DFT results

According to optPBE-vdW, a neutral I monovacancy (2-fold site) in AlBrI2 (space group Cm, #8) (36 atoms per supercell, pure elements as reference) (remark: doubtful: it includes the strain energy of another functional's geometry) has a formation energy of 3.85 eV.
At the BEEF-vdW level, neutral antisite Ni on the P sublattice in Ti5Ni4P4 (space group P-1, #2) (26 atoms per supercell, pure elements as reference) (remark: doubtful: it includes the strain energy of another functional's geometry) shows a formation energy of 2.64 eV.
According to PBEsol, a neutral Hf vacancy (next to 3 C and 1 N) in Hf2CN (space group R3m) (28-atom cell, from the pure elements) has a formation energy of 5.83 eV.
At the PET-OMat-S (machine-learned potential) level, a neutral C interstitial in SrCd2Ge2 (space group I4/mmm) (25-atom cell, from the pure elements) shows a formation energy of 2.73 eV.
According to PET-OMat-S (machine-learned potential), a neutral Al monovacancy (site 3 of 3) in CaCu6Al6 (space group C2/m, #12) (26 atoms per supercell, pure elements as reference) has a formation energy of 1.60 eV.
At the HSE06 level, a neutral Mg monovacancy (15-fold site) in CaMg6Cu6 (space group P6/mmm, #191) (39 atoms per supercell, pure elements as reference) (remark: doubtful: it includes the strain energy of another functional's geometry) shows a formation energy of 1.59 eV.
According to MACE-MPA-0 (machine-learned potential), a neutral Br vacancy (2-fold site) in K2RuBr6 (space group C2/m) (36-atom cell, from the pure elements) has a formation energy of 1.22 eV.
At the LDA level, neutral antisite Nb on the Te sublattice in NbTeBr3 (space group P2/c, #13) (40 atoms per supercell, pure elements as reference) (remark: doubtful: it includes the strain energy of another functional's geometry) shows a formation energy of 0.92 eV.